Mg₆Cd₂SeS₇ in P4̄m2, No. 115
functional: r²SCAN
lattice thermal conductivity along the most conductive direction at 300 K (BTE, r2SCAN): 11.03 W/(m K)

CdIr2O4 in Fd-3m, temperature: 300
functional: r²SCAN
lattice thermal conductivity along the most conductive direction at 300 K (BTE, r2SCAN): 26.22 W/(m K)
Tr(κL)/3 of the isotopically pure material at 300 K (BTE, r2SCAN functional): 26.82 W/(m K)
proportion of heat-carrying phonon scattering due to four-phonon interactions in an r2SCAN BTE calculation at 300 K: 7.1 %
phonon mean free path at 50% cumulative lattice thermal conductivity at 300 K (BTE, r2SCAN): 98.8 nm
κL along a at 300 K (BTE, r2SCAN): 26.22 W/(m K)
r2SCAN lattice thermal conductivity κL in the b direction at 300 K from the phonon Boltzmann equation: 26.22 W/(m K)

LuYO₂(O₂) in Cm, No. 8
functional: r²SCAN
lattice thermal conductivity along the most conductive direction at 300 K (BTE, r2SCAN): 17.87 W/(m K)

Ac₂O₃ in Cmcm, No. 63, temperature: 300
functional: r²SCAN
lattice thermal conductivity along the most conductive direction at 300 K (BTE, r2SCAN): 2.56 W/(m K)
Tr(κL)/3 of the isotopically pure material at 300 K (BTE, r2SCAN functional): 1.99 W/(m K)
proportion of heat-carrying phonon scattering due to four-phonon interactions in an r2SCAN BTE calculation at 300 K: 13.8 %
phonon mean free path at 50% cumulative lattice thermal conductivity at 300 K (BTE, r2SCAN): 14.3 nm
κL along a at 300 K (BTE, r2SCAN): 2.56 W/(m K)
r2SCAN lattice thermal conductivity κL in the b direction at 300 K from the phonon Boltzmann equation: 1.50 W/(m K)

RbBaYWO₆ in P4₂/mmc, No. 131
functional: r²SCAN
lattice thermal conductivity along the most conductive direction at 300 K (BTE, r2SCAN): 4.13 W/(m K)

GaAl₃As₄ in P4̄3m, No. 215, temperature: 300
functional: r²SCAN
lattice thermal conductivity along the most conductive direction at 300 K (BTE, r2SCAN): 48.58 W/(m K)
Tr(κL)/3 of the isotopically pure material at 300 K (BTE, r2SCAN functional): 49.38 W/(m K)
proportion of heat-carrying phonon scattering due to four-phonon interactions in an r2SCAN BTE calculation at 300 K: 11.0 %
phonon mean free path at 50% cumulative lattice thermal conductivity at 300 K (BTE, r2SCAN): 299.5 nm
κL along a at 300 K (BTE, r2SCAN): 48.58 W/(m K)
r2SCAN lattice thermal conductivity κL in the b direction at 300 K from the phonon Boltzmann equation: 48.58 W/(m K)

MgMn₄Be₁₀As₁₀ in C2/m, No. 12, temperature: 300
functional: r²SCAN
remark: without scattering by spins
lattice thermal conductivity along the most conductive direction at 300 K (BTE, r2SCAN): 3.57 W/(m K)
Tr(κL)/3 of the isotopically pure material at 300 K (BTE, r2SCAN functional): 3.26 W/(m K)
κL along a at 300 K (BTE, r2SCAN): 3.57 W/(m K)
r2SCAN lattice thermal conductivity κL in the b direction at 300 K from the phonon Boltzmann equation: 3.38 W/(m K)
c-axis lattice thermal conductivity at 300 K from the Boltzmann transport equation with r2SCAN: 2.83 W/(m K)

wurtzite BeTe, temperature: 300
functional: r²SCAN
lattice thermal conductivity along the most conductive direction at 300 K (BTE, r2SCAN): 61.23 W/(m K)
Tr(κL)/3 of the isotopically pure material at 300 K (BTE, r2SCAN functional): 118.16 W/(m K)
proportion of heat-carrying phonon scattering due to four-phonon interactions in an r2SCAN BTE calculation at 300 K: 10.4 %
phonon mean free path at 50% cumulative lattice thermal conductivity at 300 K (BTE, r2SCAN): 138.5 nm
κL along a at 300 K (BTE, r2SCAN): 61.23 W/(m K)
r2SCAN lattice thermal conductivity κL in the b direction at 300 K from the phonon Boltzmann equation: 61.23 W/(m K)

TlGaGeSiO₆ in I4₁/a, No. 88, temperature: 300
functional: r²SCAN
lattice thermal conductivity along the most conductive direction at 300 K (BTE, r2SCAN): 0.79 W/(m K)
Tr(κL)/3 of the isotopically pure material at 300 K (BTE, r2SCAN functional): 0.74 W/(m K)
proportion of heat-carrying phonon scattering due to four-phonon interactions in an r2SCAN BTE calculation at 300 K: 28.9 %
phonon mean free path at 50% cumulative lattice thermal conductivity at 300 K (BTE, r2SCAN): 0.8 nm
κL along a at 300 K (BTE, r2SCAN): 0.71 W/(m K)
r2SCAN lattice thermal conductivity κL in the b direction at 300 K from the phonon Boltzmann equation: 0.71 W/(m K)

Li₄VO₄F in Cc, No. 9
functional: r²SCAN
lattice thermal conductivity along the most conductive direction at 300 K (BTE, r2SCAN): 6.70 W/(m K)

chalcopyrite CdGeAs2 in I-42d, temperature: 300
functional: r²SCAN
lattice thermal conductivity along the most conductive direction at 300 K (BTE, r2SCAN): 7.36 W/(m K)
Tr(κL)/3 of the isotopically pure material at 300 K (BTE, r2SCAN functional): 7.38 W/(m K)
4ph share of heat-carrying phonon scattering at T = 300 K in r2SCAN: 13 %
phonon mean free path at 50% cumulative lattice thermal conductivity at 300 K (BTE, r2SCAN): 244.8 nm
κL along a at 300 K (BTE, r2SCAN): 7.27 W/(m K)
r2SCAN lattice thermal conductivity κL in the b direction at 300 K from the phonon Boltzmann equation: 7.27 W/(m K)
experimental value: thermal conductivity 4.18 W/(m K) (single crystal, in the basal plane)

ZnBeP₂ON₄ in Cmc2₁, No. 36, temperature: 300, grain: 20
functional: r²SCAN
lattice thermal conductivity along the most conductive direction at 300 K (BTE, r2SCAN): 77.63 W/(m K)
Tr(κL)/3 of the isotopically pure material at 300 K (BTE, r2SCAN functional): 48.69 W/(m K)
proportion of heat-carrying phonon scattering due to four-phonon interactions in an r2SCAN BTE calculation at 300 K: 2.5 %
phonon mean free path at 50% cumulative lattice thermal conductivity at 300 K (BTE, r2SCAN): 153.5 nm
κL along a at 300 K (BTE, r2SCAN): 77.63 W/(m K)
r2SCAN lattice thermal conductivity κL in the b direction at 300 K from the phonon Boltzmann equation: 35.49 W/(m K)

Co₃AlO₆ in I4₁/amd, No. 141
functional: r²SCAN
lattice thermal conductivity along the most conductive direction at 300 K (BTE, r2SCAN): 67.53 W/(m K)

SnGeTe₂ in R3m, No. 160, temperature: 300
functional: r²SCAN+rVV10
lattice thermal conductivity along the most conductive direction at 300 K (BTE, r2SCAN): 4.60 W/(m K)
Tr(κL)/3 of the isotopically pure material at 300 K (BTE, r2SCAN functional): 3.32 W/(m K)
proportion of heat-carrying phonon scattering due to four-phonon interactions in an r2SCAN BTE calculation at 300 K: 9.1 %
phonon mean free path at 50% cumulative lattice thermal conductivity at 300 K (BTE, r2SCAN): 33.5 nm
κL along a at 300 K (BTE, r2SCAN): 4.60 W/(m K)
r2SCAN lattice thermal conductivity κL in the b direction at 300 K from the phonon Boltzmann equation: 4.60 W/(m K)

Heusler Fe₂TiGe, temperature: 300
functional: r²SCAN+rVV10
lattice thermal conductivity along the most conductive direction at 300 K (BTE, r2SCAN): 46.36 W/(m K)
Tr(κL)/3 of the isotopically pure material at 300 K (BTE, r2SCAN functional): 59.41 W/(m K)
proportion of heat-carrying phonon scattering due to four-phonon interactions in an r2SCAN BTE calculation at 300 K: 8.8 %
phonon mean free path at 50% cumulative lattice thermal conductivity at 300 K (BTE, r2SCAN): 41.2 nm
κL along a at 300 K (BTE, r2SCAN): 46.36 W/(m K)
r2SCAN lattice thermal conductivity κL in the b direction at 300 K from the phonon Boltzmann equation: 46.36 W/(m K)

HgGaAlSiAs₄ in Pc, No. 7
functional: r²SCAN+rVV10
lattice thermal conductivity along the most conductive direction at 300 K (BTE, r2SCAN): 6.40 W/(m K)
fraction of lattice thermal conductivity κL retained in 50 nm grains at 300 K in r2SCAN with van der Waals interactions: 34 %

Sr₃WO₆ in P2₁/c, No. 14
functional: r²SCAN
lattice thermal conductivity along the most conductive direction at 300 K (BTE, r2SCAN): 1.89 W/(m K)

GaN, temperature: 300, grain: 20
functional: r²SCAN
lattice thermal conductivity along the most conductive direction at 300 K (BTE, r2SCAN): 232.16 W/(m K)
Tr(κL)/3 of the isotopically pure material at 300 K (BTE, r2SCAN functional): 314.76 W/(m K)
proportion of heat-carrying phonon scattering due to four-phonon interactions in an r2SCAN BTE calculation at 300 K: 5.7 %
phonon mean free path at 50% cumulative lattice thermal conductivity at 300 K (BTE, r2SCAN): 355.9 nm
κL along a at 300 K (BTE, r2SCAN): 229.74 W/(m K)
r2SCAN lattice thermal conductivity κL in the b direction at 300 K from the phonon Boltzmann equation: 229.74 W/(m K)
experimental value: thermal conductivity 2 W/(cm K) (single crystal, 1e+18 carriers per cm³, in the basal plane, 298 K, n-type, laser flash)

NaBaBr3 in Cmcm
functional: r²SCAN
lattice thermal conductivity along the most conductive direction at 300 K (BTE, r2SCAN): 0.77 W/(m K)

LiScF₄ in I4₁/a, No. 88, temperature: 300
functional: r²SCAN
lattice thermal conductivity along the most conductive direction at 300 K (BTE, r2SCAN): 5.25 W/(m K)
Tr(κL)/3 of the isotopically pure material at 300 K (BTE, r2SCAN functional): 5.13 W/(m K)
proportion of heat-carrying phonon scattering due to four-phonon interactions in an r2SCAN BTE calculation at 300 K: 7.1 %
phonon mean free path at 50% cumulative lattice thermal conductivity at 300 K (BTE, r2SCAN): 11.0 nm
κL along a at 300 K (BTE, r2SCAN): 5.04 W/(m K)
r2SCAN lattice thermal conductivity κL in the b direction at 300 K from the phonon Boltzmann equation: 5.04 W/(m K)

SrSn₄Te₅ in I4, No. 79, temperature: 300
functional: r²SCAN+rVV10
lattice thermal conductivity along the most conductive direction at 300 K (BTE, r2SCAN): 1.18 W/(m K)
Tr(κL)/3 of the isotopically pure material at 300 K (BTE, r2SCAN functional): 1.00 W/(m K)
proportion of heat-carrying phonon scattering due to four-phonon interactions in an r2SCAN BTE calculation at 300 K: 26.0 %
phonon mean free path at 50% cumulative lattice thermal conductivity at 300 K (BTE, r2SCAN): 2.9 nm
κL along a at 300 K (BTE, r2SCAN): 0.90 W/(m K)
r2SCAN lattice thermal conductivity κL in the b direction at 300 K from the phonon Boltzmann equation: 0.90 W/(m K)

Tl₂Pb₂ZrTe₅ in P4₁, No. 76, temperature: 300
functional: r²SCAN+rVV10
lattice thermal conductivity along the most conductive direction at 300 K (BTE, r2SCAN): 0.75 W/(m K)
Tr(κL)/3 of the isotopically pure material at 300 K (BTE, r2SCAN functional): 0.68 W/(m K)
proportion of heat-carrying phonon scattering due to four-phonon interactions in an r2SCAN BTE calculation at 300 K: 12.6 %
phonon mean free path at 50% cumulative lattice thermal conductivity at 300 K (BTE, r2SCAN): 22.0 nm
κL along a at 300 K (BTE, r2SCAN): 0.64 W/(m K)
r2SCAN lattice thermal conductivity κL in the b direction at 300 K from the phonon Boltzmann equation: 0.64 W/(m K)

ZnPo in F4̄3m, No. 216, temperature: 300
functional: r²SCAN+rVV10
lattice thermal conductivity along the most conductive direction at 300 K (BTE, r2SCAN): 10.84 W/(m K)
Tr(κL)/3 of the isotopically pure material at 300 K (BTE, r2SCAN functional): 11.00 W/(m K)
four-phonon contribution to the total scattering rate of heat-carrying phonons at 300 K (dispersion-corrected r2SCAN): 44 %
phonon mean free path at 50% cumulative lattice thermal conductivity at 300 K (BTE, r2SCAN): 238.9 nm
κL along a at 300 K (BTE, r2SCAN): 10.84 W/(m K)
r2SCAN lattice thermal conductivity κL in the b direction at 300 K from the phonon Boltzmann equation: 10.84 W/(m K)

Rb4Mg3Hg3Te8 in I222, temperature: 300
functional: r²SCAN+rVV10
lattice thermal conductivity along the most conductive direction at 300 K (BTE, r2SCAN): 0.34 W/(m K)
Tr(κL)/3 of the isotopically pure material at 300 K (BTE, r2SCAN functional): 0.29 W/(m K)
proportion of heat-carrying phonon scattering due to four-phonon interactions in an r2SCAN BTE calculation at 300 K: 16.7 %
phonon mean free path at 50% cumulative lattice thermal conductivity at 300 K (BTE, r2SCAN): 14.8 nm
κL along a at 300 K (BTE, r2SCAN): 0.28 W/(m K)
r2SCAN lattice thermal conductivity κL in the b direction at 300 K from the phonon Boltzmann equation: 0.34 W/(m K)

ZnSiAsP in I212121
functional: r²SCAN
lattice thermal conductivity along the most conductive direction at 300 K (BTE, r2SCAN): 20.62 W/(m K)

ZnSi₅As₂ in P4̄m2, No. 115, temperature: 300
functional: r²SCAN
lattice thermal conductivity along the most conductive direction at 300 K (BTE, r2SCAN): 30.75 W/(m K)
Tr(κL)/3 of the isotopically pure material at 300 K (BTE, r2SCAN functional): 26.41 W/(m K)
proportion of heat-carrying phonon scattering due to four-phonon interactions in an r2SCAN BTE calculation at 300 K: 7.3 %
phonon mean free path at 50% cumulative lattice thermal conductivity at 300 K (BTE, r2SCAN): 171.5 nm
κL along a at 300 K (BTE, r2SCAN): 30.75 W/(m K)
r2SCAN lattice thermal conductivity κL in the b direction at 300 K from the phonon Boltzmann equation: 30.75 W/(m K)

Tl2CaTe2 in R-3m, temperature: 300
functional: r²SCAN+rVV10
lattice thermal conductivity along the most conductive direction at 300 K (BTE, r2SCAN): 1.18 W/(m K)
Tr(κL)/3 of the isotopically pure material at 300 K (BTE, r2SCAN functional): 1.16 W/(m K)
proportion of heat-carrying phonon scattering due to four-phonon interactions in an r2SCAN BTE calculation at 300 K: 15.0 %
phonon mean free path at 50% cumulative lattice thermal conductivity at 300 K (BTE, r2SCAN): 10.2 nm
κL along a at 300 K (BTE, r2SCAN): 1.18 W/(m K)
r2SCAN lattice thermal conductivity κL in the b direction at 300 K from the phonon Boltzmann equation: 1.18 W/(m K)

InIrS₃ in R3̄, No. 148, temperature: 300
functional: r²SCAN+rVV10
lattice thermal conductivity along the most conductive direction at 300 K (BTE, r2SCAN): 10.35 W/(m K)
Tr(κL)/3 of the isotopically pure material at 300 K (BTE, r2SCAN functional): 8.92 W/(m K)
proportion of heat-carrying phonon scattering due to four-phonon interactions in an r2SCAN BTE calculation at 300 K: 6.0 %
phonon mean free path at 50% cumulative lattice thermal conductivity at 300 K (BTE, r2SCAN): 94.9 nm
κL along a at 300 K (BTE, r2SCAN): 10.35 W/(m K)
r2SCAN lattice thermal conductivity κL in the b direction at 300 K from the phonon Boltzmann equation: 10.35 W/(m K)

InGaN₂ in Pmc2₁, No. 26, temperature: 300
functional: r²SCAN+rVV10
lattice thermal conductivity along the most conductive direction at 300 K (BTE, r2SCAN): 88.94 W/(m K)
Tr(κL)/3 of the isotopically pure material at 300 K (BTE, r2SCAN functional): 77.26 W/(m K)
proportion of heat-carrying phonon scattering due to four-phonon interactions in an r2SCAN BTE calculation at 300 K: 5.0 %
phonon mean free path at 50% cumulative lattice thermal conductivity at 300 K (BTE, r2SCAN): 244.1 nm
κL along a at 300 K (BTE, r2SCAN): 88.94 W/(m K)
r2SCAN lattice thermal conductivity κL in the b direction at 300 K from the phonon Boltzmann equation: 62.52 W/(m K)

Sr₄SiBi₄ in P4̄3n, No. 218, temperature: 300
functional: r²SCAN+rVV10
lattice thermal conductivity along the most conductive direction at 300 K (BTE, r2SCAN): 1.11 W/(m K)
Tr(κL)/3 of the isotopically pure material at 300 K (BTE, r2SCAN functional): 1.11 W/(m K)
proportion of heat-carrying phonon scattering due to four-phonon interactions in an r2SCAN BTE calculation at 300 K: 4.4 %
phonon mean free path at 50% cumulative lattice thermal conductivity at 300 K (BTE, r2SCAN): 32.7 nm
κL along a at 300 K (BTE, r2SCAN): 1.11 W/(m K)
r2SCAN lattice thermal conductivity κL in the b direction at 300 K from the phonon Boltzmann equation: 1.11 W/(m K)

SrSc₂Se₄ in P2/m, No. 10
functional: r²SCAN+rVV10
lattice thermal conductivity along the most conductive direction at 300 K (BTE, r2SCAN): 5.64 W/(m K)

CuGa3P2Se2 in P-4m2
functional: r²SCAN
lattice thermal conductivity along the most conductive direction at 300 K (BTE, r2SCAN): 12.40 W/(m K)